Relaxed structures from a DFT study of these cases:
- a 2-atom Mn cluster on monolayer 1T-HfS2
- a single Mn adatom on monolayer 1T-HfS2
- a 3-atom Mn cluster on monolayer 1T-HfS2
- a 4-atom Mn cluster on monolayer 1T-HfS2
- a 5-atom Mn cluster on monolayer 1T-HfS2
- a 6-atom Mn cluster on monolayer 1T-HfS2

They can include metastable forms and reference structures, such as a clean host or a free molecule. Learned potentials proposed many of the starting structures, and made any amorphous part.

A slab (Hf16Mn4S32, net moment 8.6 μB), relaxed in r2SCAN+rVV10:
52
Lattice="14.534 0 0 7.267 12.5868 0 0 0 21.4" pbc="T T F"
S 14.532 2.058 1.928
S 12.682 5.263 1.928
S 16.383 5.263 1.927
S 3.649 2.088 2.002
S 7.266 2.08 2.043
S 10.884 2.088 2.003
S 5.463 5.223 1.992
S 9.068 5.224 1.993
S 7.268 8.391 2.009
S 10.906 8.415 1.993
S 14.534 8.41 2.002
S 18.155 8.413 1.992
S 9.107 11.531 1.993
S 12.731 11.546 2.042
S 16.335 11.546 2.043
S 19.959 11.535 1.993
Hf 14.533 6.251 3.349
Hf 3.646 0.001 3.449
Hf 12.755 3.168 3.355
Hf 16.314 3.167 3.35
Hf 3.653 6.305 3.358
Hf 7.266 6.293 3.449
Hf 10.881 6.305 3.358
Hf 5.449 9.439 3.448
Hf 12.724 9.45 3.449
Hf 7.267 12.564 3.359
Hf 7.267 0 3.536
Hf 10.889 0.003 3.451
Hf 5.456 3.135 3.451
Hf 9.08 3.135 3.45
Hf 9.082 9.439 3.453
Hf 16.344 9.452 3.451
S 14.537 4.198 4.837
S 1.8 1.056 4.908
S 5.43 1.061 4.929
S 9.106 1.062 4.929
S 12.738 1.056 4.909
S 3.619 4.209 4.907
S 7.269 4.197 4.895
S 10.917 4.21 4.908
S 5.431 7.332 4.874
S 9.104 7.329 4.875
S 12.715 7.323 4.908
S 16.355 7.322 4.907
S 7.265 10.513 4.876
S 10.904 10.49 4.896
S 14.534 10.466 4.929
S 18.17 10.489 4.895
Mn 14.535 2.126 6.121
Mn 12.741 5.232 6.123
Mn 16.333 5.234 6.128
Mn 14.536 4.196 7.884

A slab (Hf16Mn4S32, net moment 2.9 μB), relaxed in PBEsol:
52
Lattice="14.3895 0 0 7.1948 12.4617 0 0 0 21.1873" pbc="T T F"
S 12.691 11.481 1.68
S 7.049 8.224 1.816
S 10.854 8.194 1.783
S 8.926 11.533 1.783
S 3.563 2.208 1.944
S 14.486 8.213 1.944
S 7.227 2.124 1.972
S 5.327 5.176 2.008
S 8.993 5.178 1.999
S 17.938 8.256 2.008
S 16.245 11.427 1.972
S 19.773 11.43 1.998
S 10.835 2.102 2.067
S 14.415 2.131 2.093
S 12.651 5.187 2.093
S 16.177 5.186 2.109
Hf 8.931 9.31 2.944
Hf 3.695 0.022 3.14
Hf 12.659 9.42 3.14
Hf 14.37 0.001 3.381
Hf 7.125 6.175 3.376
Hf 10.784 6.214 3.381
Hf 19.702 9.314 3.376
Hf 14.357 12.443 3.372
Hf 10.761 0.001 3.469
Hf 5.408 3.05 3.454
Hf 8.978 3.087 3.469
Hf 17.981 6.227 3.547
Hf 16.138 9.389 3.454
Hf 1.833 3.139 3.553
Hf 12.597 3.119 3.579
Hf 14.427 6.248 3.553
S 10.733 10.351 4.393
S 8.967 7.356 4.773
S 7.256 10.319 4.773
S 1.901 0.905 4.928
S 5.364 1.021 4.853
S 8.946 1.011 4.905
S 12.629 0.985 4.925
S 7.191 4.178 4.892
S 10.765 4.214 4.925
S 5.442 7.295 4.896
S 12.527 7.425 4.928
S 14.358 10.366 4.853
S 18.006 10.37 4.892
S 3.634 4.14 4.972
S 14.41 4.166 5.009
S 16.194 7.308 4.971
Mn 12.432 11.331 5.272
Mn 9.17 9.448 5.703
Mn 11.64 9.204 6.245
Mn 10.193 11.71 6.245

A slab (Hf16Mn4S32, net moment 4 μB), relaxed in rev-vdW-DF2:
52
Lattice="14.5171 0 0 7.2586 12.5722 0 0 0 21.3752" pbc="T T F"
S 12.807 11.585 1.712
S 10.939 8.269 1.787
S 9.002 11.625 1.786
S 7.137 8.311 1.882
S 7.284 2.138 2.015
S 3.608 2.215 1.963
S 9.057 5.227 2.033
S 14.611 8.304 1.963
S 16.381 11.525 2.015
S 19.943 11.517 2.032
S 10.911 2.109 2.091
S 14.533 2.151 2.084
S 5.391 5.225 2.065
S 12.759 5.224 2.084
S 16.331 5.238 2.119
S 18.108 8.342 2.065
Hf 9.059 9.421 3.015
Hf 3.726 0.003 3.173
Hf 12.754 9.512 3.173
Hf 14.514 0.003 3.38
Hf 7.203 6.25 3.433
Hf 10.89 6.282 3.381
Hf 19.902 9.399 3.433
Hf 14.47 12.545 3.426
Hf 5.454 3.065 3.499
Hf 9.054 3.115 3.51
Hf 1.849 3.156 3.549
Hf 14.546 6.31 3.549
Hf 16.269 9.477 3.499
Hf 18.113 12.569 3.511
Hf 12.703 3.143 3.581
Hf 18.142 6.283 3.582
S 10.824 10.44 4.456
S 9.077 7.42 4.83
S 7.335 10.437 4.829
S 1.904 0.916 4.906
S 5.396 1.014 4.902
S 12.75 1.004 4.939
S 7.257 4.206 4.938
S 10.873 4.253 4.939
S 12.633 7.477 4.906
S 14.464 10.452 4.902
S 18.159 10.468 4.938
S 9.024 1.02 4.951
S 3.645 4.17 5.001
S 14.536 4.202 5.006
S 5.485 7.358 4.956
S 16.321 7.358 5.001
Mn 12.501 11.408 5.363
Mn 9.281 9.549 5.858
Mn 11.849 9.305 6.509
Mn 10.353 11.896 6.508

A slab (Hf16Mn4S32, net moment 4 μB), relaxed in PBEsol:
52
Lattice="14.3895 0 0 7.1948 12.4617 0 0 0 21.1873" pbc="T T F"
S 14.374 2.023 1.831
S 12.536 5.206 1.831
S 3.644 2.073 1.92
S 16.244 5.225 1.876
S 10.779 8.325 1.941
S 14.41 8.35 1.92
S 9.002 11.404 1.941
S 7.206 2.092 1.999
S 10.747 2.051 1.952
S 5.396 5.198 2.013
S 8.965 5.196 1.985
S 7.176 8.297 2.019
S 17.992 8.305 2.013
S 12.61 11.434 1.955
S 16.207 11.425 1.999
S 19.775 11.397 1.985
Hf 12.585 3.112 3.287
Hf 16.156 3.089 3.251
Hf 14.35 6.216 3.25
Hf 3.598 0.003 3.375
Hf 7.198 0.002 3.45
Hf 10.812 0.004 3.435
Hf 5.402 3.103 3.418
Hf 9.007 3.131 3.435
Hf 10.794 6.246 3.386
Hf 17.965 6.218 3.433
Hf 12.594 9.345 3.375
Hf 9.008 9.355 3.408
Hf 16.181 9.357 3.418
Hf 7.209 12.456 3.386
Hf 7.196 6.226 3.469
Hf 19.783 9.35 3.469
S 14.371 4.143 4.721
S 1.853 1.043 4.849
S 12.622 7.314 4.849
S 10.807 10.393 4.844
S 5.391 1.029 4.87
S 9.003 1.044 4.883
S 12.595 1.069 4.882
S 3.572 4.088 4.904
S 7.191 4.14 4.898
S 10.821 4.142 4.882
S 5.368 7.253 4.907
S 9.032 7.272 4.878
S 16.119 7.28 4.904
S 7.216 10.416 4.878
S 14.379 10.385 4.87
S 17.973 10.388 4.898
Mn 14.439 2.152 5.401
Mn 12.681 5.197 5.401
Mn 16.068 5.123 5.527
Mn 13.967 3.91 7.014

A slab (Hf16Mn4S32, net moment 8 μB), relaxed in rev-vdW-DF2:
52
Lattice="14.5171 0 0 7.2586 12.5722 0 0 0 21.3752" pbc="T T F"
S 14.516 2.02 1.879
S 12.637 5.275 1.879
S 16.398 5.276 1.879
S 3.67 2.072 1.961
S 7.258 2.09 2.021
S 10.847 2.072 1.96
S 5.469 5.232 1.999
S 9.048 5.233 1.999
S 7.26 8.382 2.032
S 10.879 8.407 1.999
S 14.518 8.429 1.96
S 18.153 8.406 1.999
S 9.091 11.505 2
S 12.707 11.527 2.021
S 16.327 11.527 2.021
S 19.943 11.506 1.999
Hf 12.714 3.149 3.288
Hf 16.32 3.149 3.286
Hf 14.517 6.273 3.285
Hf 3.645 6.295 3.388
Hf 10.873 6.295 3.387
Hf 7.259 12.555 3.388
Hf 7.259 0 3.518
Hf 5.452 3.134 3.454
Hf 9.066 3.134 3.453
Hf 7.258 6.285 3.476
Hf 5.443 9.429 3.476
Hf 9.074 9.43 3.479
Hf 12.706 9.44 3.453
Hf 16.328 9.441 3.454
Hf 10.899 12.57 3.453
Hf 18.135 12.57 3.454
S 14.518 4.192 4.641
S 1.818 1.075 4.922
S 5.431 1.055 4.934
S 9.086 1.056 4.933
S 12.699 1.074 4.923
S 3.607 4.174 4.922
S 7.259 4.182 4.92
S 10.909 4.174 4.922
S 5.415 7.318 4.917
S 9.102 7.316 4.917
S 12.728 7.323 4.922
S 16.306 7.323 4.922
S 7.257 10.51 4.918
S 10.897 10.482 4.92
S 14.516 10.461 4.934
S 18.14 10.481 4.92
Mn 14.516 2.239 5.844
Mn 12.826 5.166 5.846
Mn 16.208 5.167 5.85
Mn 14.514 4.188 7.54

A slab (Hf16Mn5S32, net moment 5 μB), relaxed in r2SCAN+rVV10:
53
Lattice="14.534 0 0 7.267 12.5868 0 0 0 21.4" pbc="T T F"
S 10.883 2.072 1.919
S 14.607 2.072 1.918
S 3.651 2.084 2.005
S 7.241 2.092 1.966
S 16.356 5.243 2.049
S 5.444 5.254 2.045
S 9.083 5.276 1.967
S 12.716 5.252 1.967
S 7.256 8.406 2.023
S 10.913 8.424 1.983
S 14.527 8.412 2.002
S 9.113 11.527 1.974
S 12.68 11.499 1.981
S 20.004 11.493 1.961
S 16.368 11.552 2.017
S 18.189 8.405 2.068
Hf 12.756 3.061 3.252
Hf 9.061 3.161 3.259
Hf 14.451 12.532 3.327
Hf 1.845 3.101 3.416
Hf 14.523 6.317 3.404
Hf 10.897 6.377 3.357
Hf 16.344 9.442 3.411
Hf 9.057 9.456 3.432
Hf 7.257 12.554 3.393
Hf 18.252 12.58 3.441
Hf 5.433 3.153 3.488
Hf 7.241 6.33 3.474
Hf 18.169 6.317 3.501
Hf 12.7 9.446 3.496
Hf 19.999 9.507 3.5
Hf 10.851 12.579 3.473
S 1.786 1.044 4.897
S 5.465 1.025 4.871
S 8.986 1.098 4.887
S 12.809 1.097 4.904
S 3.622 4.179 4.905
S 7.319 4.173 4.865
S 10.883 4.206 4.88
S 14.533 4.189 4.899
S 9.11 7.328 4.873
S 12.697 7.315 4.881
S 5.457 7.353 4.939
S 16.313 7.353 4.894
S 10.902 10.49 4.914
S 14.528 10.523 4.882
S 18.098 10.445 5.046
S 7.377 10.46 4.976
Mn 20.064 11.489 5.795
Mn 12.762 3.197 6.098
Mn 17.701 12.438 6.218
Mn 10.245 2.48 6.412
Mn 12.322 0.941 7.547

A slab (Hf16Mn5S32, net moment 3 μB), relaxed in r2SCAN+rVV10:
53
Lattice="14.534 0 0 7.267 12.5868 0 0 0 21.4" pbc="T T F"
S 5.504 5.224 1.932
S 16.316 5.205 1.933
S 14.5 8.416 1.936
S 18.205 8.442 1.924
S 3.653 2.093 2.005
S 7.303 2.085 2.01
S 10.894 2.123 2.005
S 14.51 2.105 2.02
S 9.104 5.233 2.01
S 12.713 5.253 2.011
S 7.276 8.409 2.007
S 10.891 8.388 2.015
S 9.083 11.547 2.047
S 12.725 11.555 2.026
S 16.347 11.55 1.995
S 20.003 11.555 1.998
Hf 3.63 6.284 3.207
Hf 10.895 0.011 3.412
Hf 1.812 3.101 3.363
Hf 5.508 3.123 3.416
Hf 12.667 3.151 3.438
Hf 7.302 6.285 3.4
Hf 10.894 6.284 3.443
Hf 14.545 6.345 3.399
Hf 12.705 9.446 3.399
Hf 16.327 9.409 3.378
Hf 19.968 9.461 3.423
Hf 7.287 0.001 3.458
Hf 9.083 3.139 3.502
Hf 9.065 9.437 3.466
Hf 10.905 12.577 3.486
Hf 21.78 12.576 3.483
S 16.449 7.3 4.8
S 9.083 1.038 4.909
S 1.807 1.078 4.891
S 5.459 1.057 4.897
S 12.697 1.061 4.891
S 3.633 4.204 4.861
S 7.244 4.206 4.904
S 10.904 4.202 4.922
S 14.537 4.184 4.924
S 5.426 7.283 4.907
S 9.066 7.33 4.893
S 12.691 7.35 4.935
S 7.235 10.477 4.92
S 10.911 10.476 4.905
S 14.537 10.457 4.949
S 18.142 10.564 4.924
Mn 18.203 8.567 6.039
Mn 14.57 8.308 6.077
Mn 15.716 5.588 6.417
Mn 3.839 6.007 6.402
Mn 16.467 7.649 7.838

A slab (Hf16Mn5S32, net moment 7 μB), relaxed in r2SCAN+rVV10:
53
Lattice="14.534 0 0 7.267 12.5868 0 0 0 21.4" pbc="T T F"
S 3.719 2.103 1.874
S 14.468 2.09 1.885
S 16.37 5.314 1.929
S 9.085 11.48 1.89
S 5.458 5.26 2.038
S 12.719 5.267 2.007
S 7.274 8.373 2.037
S 10.89 8.379 2.016
S 14.563 8.414 1.998
S 18.177 8.414 2.038
S 12.762 11.538 1.965
S 16.365 11.516 2.022
S 19.947 11.529 1.994
S 7.279 2.091 2.059
S 10.881 2.074 2.053
S 9.076 5.239 2.078
Hf 1.809 3.128 3.144
Hf 7.308 12.543 3.317
Hf 10.86 12.552 3.279
Hf 5.444 3.171 3.41
Hf 12.691 3.172 3.376
Hf 14.535 6.334 3.415
Hf 18.161 6.335 3.444
Hf 12.709 9.429 3.399
Hf 14.555 12.54 3.441
Hf 9.072 3.151 3.522
Hf 7.271 6.322 3.51
Hf 10.895 6.325 3.486
Hf 16.359 9.426 3.507
Hf 5.488 9.455 3.463
Hf 9.074 9.465 3.481
Hf 18.15 12.536 3.466
S 1.82 1.138 4.776
S 3.548 4.145 4.849
S 14.585 4.162 4.835
S 5.4 1.022 4.896
S 9.075 1.017 4.915
S 12.767 1.061 4.905
S 7.223 4.176 4.926
S 10.938 4.184 4.903
S 5.426 7.342 4.923
S 12.734 7.349 4.891
S 16.339 7.314 4.921
S 10.969 10.508 4.947
S 14.51 10.484 4.908
S 18.168 10.489 4.937
S 9.088 7.375 4.952
S 7.22 10.522 4.954
Mn 9.074 11.564 5.835
Mn 16.259 3.172 6.346
Mn 14.415 0.65 6.618
Mn 11.427 12.438 6.609
Mn 2.194 1.055 7.835

A slab (Hf16Mn5S32, net moment 7 μB), relaxed in r2SCAN+rVV10:
53
Lattice="14.534 0 0 7.267 12.5868 0 0 0 21.4" pbc="T T F"
S 14.588 2.044 1.883
S 12.699 5.317 1.882
S 16.407 5.277 1.896
S 3.671 2.084 1.973
S 7.26 2.084 2.024
S 10.852 2.069 1.955
S 9.068 5.234 2.028
S 5.458 5.26 2.027
S 10.914 8.412 2.035
S 14.541 8.432 1.975
S 18.186 8.392 2.031
S 9.103 11.54 2.036
S 16.335 11.536 2.028
S 19.971 11.528 2.033
S 12.754 11.557 2.005
S 7.268 8.396 2.072
Hf 12.754 3.167 3.143
Hf 16.362 3.199 3.318
Hf 14.584 6.277 3.317
Hf 3.68 0.001 3.432
Hf 9.041 3.121 3.44
Hf 5.425 3.153 3.436
Hf 10.873 6.296 3.386
Hf 16.343 9.412 3.443
Hf 12.742 9.48 3.437
Hf 7.255 12.564 3.393
Hf 18.125 12.562 3.441
Hf 7.231 6.283 3.492
Hf 18.142 6.28 3.468
Hf 9.085 9.441 3.508
Hf 19.957 9.415 3.499
Hf 14.531 12.583 3.507
S 12.728 1.135 4.845
S 10.978 4.167 4.841
S 14.459 4.153 4.794
S 1.81 1.062 4.896
S 5.435 1.051 4.921
S 9.105 1.06 4.925
S 7.272 4.178 4.909
S 5.419 7.321 4.949
S 9.111 7.315 4.901
S 12.72 7.327 4.895
S 7.259 10.526 4.905
S 10.918 10.501 4.899
S 14.528 10.476 4.925
S 18.152 10.504 4.914
S 3.633 4.132 4.959
S 16.293 7.367 4.96
Mn 16.33 5.228 5.86
Mn 12.67 3.131 6.371
Mn 1.835 2.712 6.628
Mn 14.119 6.435 6.617
Mn 14.549 4.152 7.85

A slab (Hf16Mn5S32, net moment 4 μB), relaxed in r2SCAN+rVV10:
53
Lattice="14.534 0 0 7.267 12.5868 0 0 0 21.4" pbc="T T F"
S 10.875 2.068 1.923
S 14.603 2.063 1.922
S 3.647 2.085 2.009
S 7.235 2.099 1.958
S 12.708 5.247 1.97
S 16.356 5.241 2.042
S 5.442 5.258 2.042
S 9.069 5.274 1.968
S 7.247 8.41 2.032
S 10.907 8.429 1.975
S 14.526 8.408 2.003
S 9.107 11.53 1.98
S 12.676 11.509 1.977
S 16.36 11.545 2.013
S 19.998 11.506 1.969
S 18.19 8.406 2.065
Hf 12.758 3.054 3.244
Hf 9.059 3.161 3.272
Hf 14.455 12.54 3.336
Hf 1.849 3.102 3.411
Hf 14.526 6.317 3.403
Hf 10.894 6.383 3.355
Hf 16.342 9.442 3.413
Hf 9.058 9.463 3.438
Hf 7.267 12.539 3.416
Hf 18.232 12.569 3.434
Hf 5.44 3.155 3.479
Hf 7.248 6.333 3.474
Hf 18.174 6.316 3.497
Hf 12.7 9.449 3.491
Hf 20.006 9.508 3.508
Hf 10.865 12.576 3.469
S 1.798 1.046 4.903
S 5.465 1.031 4.873
S 8.984 1.095 4.889
S 12.78 1.095 4.893
S 3.626 4.178 4.903
S 7.324 4.173 4.866
S 10.898 4.21 4.874
S 14.533 4.191 4.884
S 9.119 7.326 4.877
S 12.704 7.322 4.876
S 16.318 7.348 4.89
S 5.463 7.352 4.941
S 10.91 10.491 4.911
S 14.533 10.522 4.879
S 18.099 10.438 5.044
S 7.385 10.451 4.99
Mn 20.077 11.503 5.785
Mn 12.771 3.2 6.113
Mn 17.704 12.425 6.227
Mn 10.255 2.472 6.405
Mn 12.314 0.92 7.565

A slab (Hf16Mn5S32, net moment 6.5 μB), relaxed in r2SCAN+rVV10:
53
Lattice="14.534 0 0 7.267 12.5868 0 0 0 21.4" pbc="T T F"
S 10.911 8.36 1.905
S 9.063 11.567 1.939
S 3.631 2.037 2.005
S 7.272 2.085 2.002
S 10.904 2.08 2.039
S 14.527 2.081 1.988
S 9.079 5.241 1.994
S 12.745 5.23 1.98
S 5.414 5.271 1.959
S 16.362 5.294 1.974
S 7.245 8.409 1.979
S 14.557 8.412 2.003
S 18.164 8.416 2.028
S 16.361 11.542 2.039
S 19.983 11.545 2.036
S 12.727 11.565 1.98
Hf 5.427 3.189 3.333
Hf 16.36 3.203 3.311
Hf 9.139 9.468 3.312
Hf 7.245 6.297 3.38
Hf 10.946 6.284 3.371
Hf 14.513 6.327 3.442
Hf 19.975 9.437 3.442
Hf 12.672 9.467 3.367
Hf 7.286 12.573 3.417
Hf 14.544 12.573 3.412
Hf 10.915 0.006 3.506
Hf 12.731 3.138 3.46
Hf 9.082 3.151 3.463
Hf 18.158 6.322 3.483
Hf 16.351 9.44 3.467
Hf 10.87 12.454 3.475
S 7.228 4.202 4.84
S 14.564 4.204 4.849
S 9.055 1.049 4.91
S 12.76 1.044 4.916
S 3.629 4.184 4.857
S 10.908 4.21 4.87
S 5.471 7.337 4.894
S 9.079 7.283 4.871
S 12.697 7.347 4.865
S 16.34 7.342 4.911
S 10.88 10.272 4.943
S 18.179 10.48 4.921
S 5.447 1.13 4.959
S 1.812 1.191 4.951
S 7.289 10.455 4.972
S 14.53 10.477 4.96
Mn 12.659 11.523 5.91
Mn 9.084 11.678 5.884
Mn 9.071 9.126 6.352
Mn 3.659 0.806 6.597
Mn 10.675 10.799 7.665

A slab (Hf16Mn5S32, net moment 3.8 μB), relaxed in r2SCAN+rVV10:
53
Lattice="14.534 0 0 7.267 12.5868 0 0 0 21.4" pbc="T T F"
S 5.452 5.2 1.932
S 7.323 8.4 1.91
S 18.112 8.402 1.909
S 3.614 2.094 2.015
S 7.287 2.095 2.015
S 10.909 2.135 2.016
S 14.524 2.135 2.015
S 9.098 5.234 2
S 12.716 5.226 2.021
S 16.335 5.234 1.999
S 10.916 8.377 2.002
S 14.519 8.376 2.003
S 9.086 11.543 2.003
S 12.717 11.535 2.035
S 16.348 11.544 2.004
S 19.984 11.562 1.967
Hf 5.453 9.381 3.271
Hf 10.904 0.057 3.387
Hf 14.53 0.055 3.387
Hf 5.451 3.127 3.383
Hf 3.671 6.311 3.352
Hf 7.232 6.313 3.36
Hf 10.916 6.268 3.435
Hf 14.516 6.269 3.436
Hf 9.121 9.434 3.374
Hf 16.315 9.435 3.375
Hf 9.092 3.162 3.461
Hf 12.717 3.158 3.529
Hf 16.341 3.16 3.459
Hf 12.718 9.436 3.479
Hf 10.9 12.584 3.476
Hf 14.536 12.583 3.476
S 5.447 7.37 4.803
S 1.796 1.045 4.892
S 9.104 1.045 4.892
S 12.717 1.009 4.909
S 5.45 1.067 4.898
S 3.654 4.21 4.928
S 7.246 4.209 4.931
S 10.885 4.204 4.933
S 14.549 4.203 4.932
S 9.098 7.329 4.928
S 12.717 7.327 4.899
S 16.339 7.328 4.925
S 7.244 10.487 4.911
S 10.872 10.47 4.902
S 14.562 10.47 4.902
S 18.191 10.487 4.91
Mn 5.45 5.317 6.143
Mn 7.298 8.29 6.07
Mn 18.131 8.291 6.084
Mn 19.985 10.082 6.562
Mn 5.455 7.414 7.817

A slab (Hf16Mn5S32, net moment 4 μB), relaxed in r2SCAN+rVV10:
53
Lattice="14.534 0 0 7.267 12.5868 0 0 0 21.4" pbc="T T F"
S 5.502 5.218 1.946
S 16.309 5.198 1.901
S 14.491 8.418 1.931
S 18.197 8.444 1.911
S 3.651 2.087 2.009
S 7.303 2.081 2.024
S 10.883 2.122 2.012
S 14.508 2.099 2.006
S 9.101 5.226 2.021
S 12.7 5.25 2.001
S 7.273 8.39 2.018
S 10.886 8.386 2.022
S 9.081 11.539 2.043
S 12.724 11.551 2.03
S 16.34 11.552 1.999
S 19.982 11.554 1.997
Hf 18.146 6.292 3.201
Hf 10.886 0.031 3.411
Hf 1.811 3.117 3.359
Hf 5.501 3.124 3.416
Hf 12.681 3.159 3.434
Hf 7.311 6.27 3.415
Hf 14.56 6.341 3.376
Hf 12.711 9.441 3.404
Hf 16.33 9.399 3.375
Hf 19.988 9.467 3.387
Hf 14.526 0.004 3.48
Hf 9.088 3.146 3.52
Hf 10.906 6.285 3.455
Hf 9.078 9.44 3.481
Hf 10.899 12.58 3.485
Hf 14.553 12.584 3.469
S 16.442 7.294 4.786
S 9.089 1.034 4.925
S 1.81 1.082 4.893
S 5.458 1.061 4.903
S 12.699 1.064 4.887
S 3.622 4.217 4.857
S 7.24 4.211 4.917
S 10.912 4.203 4.928
S 14.538 4.19 4.914
S 5.402 7.303 4.912
S 9.067 7.333 4.903
S 12.709 7.348 4.939
S 7.232 10.477 4.906
S 10.915 10.479 4.909
S 18.161 10.541 4.913
S 14.55 10.452 4.951
Mn 14.601 8.303 6.079
Mn 18.118 8.556 6.096
Mn 15.716 5.601 6.412
Mn 3.856 6.003 6.434
Mn 16.433 7.634 7.904

A slab (Hf16Mn5S32, net moment 4.1 μB), relaxed in PBEsol:
53
Lattice="14.3895 0 0 7.1948 12.4617 0 0 0 21.1873" pbc="T T F"
S 3.634 2.077 1.931
S 10.733 2.059 1.896
S 14.431 2.085 1.868
S 12.577 5.208 1.919
S 10.774 8.313 1.941
S 14.381 8.326 1.934
S 9.007 11.39 1.906
S 12.562 11.394 1.907
S 19.75 11.405 1.915
S 7.215 2.095 1.974
S 5.405 5.198 1.994
S 8.992 5.163 2.011
S 16.198 5.208 1.962
S 7.168 8.315 1.994
S 18 8.322 1.996
S 16.226 11.432 1.996
Hf 12.571 3.068 3.217
Hf 1.846 3.092 3.339
Hf 14.324 12.434 3.298
Hf 21.564 12.445 3.289
Hf 5.419 3.114 3.439
Hf 3.613 6.247 3.441
Hf 7.199 6.229 3.444
Hf 14.39 6.25 3.359
Hf 10.778 6.277 3.366
Hf 16.155 9.338 3.364
Hf 8.973 9.354 3.397
Hf 12.564 9.351 3.425
Hf 19.781 9.398 3.442
Hf 10.758 12.46 3.382
Hf 10.831 0.045 3.456
Hf 9.026 3.071 3.456
S 1.78 1.044 4.803
S 5.377 1.005 4.828
S 14.423 4.165 4.843
S 12.598 7.263 4.837
S 16.16 7.271 4.845
S 10.788 10.399 4.849
S 14.369 10.385 4.83
S 12.807 1.101 4.895
S 3.587 4.139 4.85
S 7.205 4.147 4.895
S 5.396 7.286 4.891
S 9.011 7.275 4.865
S 7.265 10.391 4.915
S 8.788 0.97 4.96
S 10.888 4.244 4.959
S 17.932 10.298 5.018
Mn 19.8 11.479 5.562
Mn 10.521 2.151 5.658
Mn 12.707 3.08 5.898
Mn 17.611 12.275 6.075
Mn 12.028 0.96 7.247

A slab (Hf16Mn5S32, net moment 3 μB), relaxed in rev-vdW-DF2:
53
Lattice="14.5171 0 0 7.2586 12.5722 0 0 0 21.3752" pbc="T T F"
S 10.84 2.083 1.945
S 14.556 2.113 1.892
S 12.692 5.238 1.948
S 9.087 11.498 1.923
S 12.669 11.498 1.93
S 19.924 11.502 1.94
S 3.666 2.098 1.962
S 7.278 2.123 1.997
S 9.055 5.222 2.027
S 5.45 5.253 2.029
S 16.344 5.256 1.994
S 7.227 8.393 2.03
S 10.873 8.381 1.968
S 14.503 8.39 1.959
S 18.165 8.399 2.033
S 16.377 11.542 2.011
Hf 12.688 3.08 3.287
Hf 14.455 12.545 3.298
Hf 21.756 12.561 3.296
Hf 3.6 0 3.416
Hf 1.857 3.121 3.367
Hf 10.874 6.306 3.388
Hf 14.51 6.29 3.395
Hf 9.058 9.429 3.415
Hf 16.294 9.419 3.381
Hf 10.939 0.024 3.507
Hf 5.469 3.148 3.471
Hf 9.117 3.113 3.488
Hf 3.644 6.31 3.486
Hf 7.262 6.29 3.485
Hf 12.679 9.419 3.458
Hf 19.961 9.5 3.498
S 1.791 1.046 4.835
S 5.433 1.012 4.854
S 12.894 1.096 4.907
S 3.617 4.172 4.887
S 7.272 4.185 4.932
S 14.556 4.201 4.883
S 9.099 7.343 4.898
S 12.708 7.332 4.873
S 16.297 7.341 4.88
S 5.444 7.353 4.939
S 7.347 10.49 4.949
S 10.884 10.487 4.875
S 14.498 10.486 4.852
S 8.879 0.987 4.987
S 10.961 4.275 4.966
S 18.065 10.379 5.05
Mn 19.973 11.557 5.641
Mn 10.601 2.185 5.797
Mn 12.848 3.115 6.084
Mn 17.75 12.367 6.174
Mn 12.126 0.97 7.434

A slab (Hf16Mn5S32, net moment 3 μB), relaxed in PBEsol:
53
Lattice="14.3895 0 0 7.1948 12.4617 0 0 0 21.1873" pbc="T T F"
S 17.952 8.319 1.828
S 12.588 5.146 1.924
S 5.402 5.153 1.885
S 8.983 5.168 1.942
S 16.2 5.16 1.916
S 7.211 8.309 1.879
S 10.789 8.299 1.929
S 14.395 8.311 1.928
S 3.599 2.072 1.995
S 7.189 2.077 1.99
S 10.784 2.074 1.995
S 14.398 2.087 1.983
S 8.993 11.433 1.985
S 12.592 11.44 1.985
S 16.19 11.442 1.988
S 19.779 11.471 1.974
Hf 3.631 6.247 3.319
Hf 7.159 6.243 3.342
Hf 10.801 6.21 3.344
Hf 14.389 6.22 3.319
Hf 8.99 9.324 3.341
Hf 19.752 9.33 3.275
Hf 10.772 0.008 3.427
Hf 14.396 0.045 3.392
Hf 1.816 3.14 3.424
Hf 5.4 3.13 3.411
Hf 8.985 3.125 3.415
Hf 12.61 9.337 3.396
Hf 16.231 9.316 3.379
Hf 14.394 12.452 3.447
Hf 3.607 0 3.454
Hf 12.586 3.118 3.462
S 12.601 7.244 4.803
S 16.129 7.198 4.846
S 5.363 7.317 4.836
S 10.784 10.347 4.839
S 1.796 1.048 4.875
S 12.604 1.028 4.886
S 5.396 1.063 4.89
S 8.984 1.055 4.886
S 3.574 4.186 4.919
S 7.218 4.17 4.923
S 10.789 4.171 4.866
S 14.387 4.177 4.855
S 9.075 7.22 4.868
S 14.395 10.353 4.854
S 7.278 10.393 4.951
S 17.893 10.443 4.973
Mn 17.95 8.242 5.448
Mn 5.409 5.317 5.534
Mn 7.214 8.145 5.663
Mn 19.789 9.635 5.927
Mn 5.353 7.416 7.228
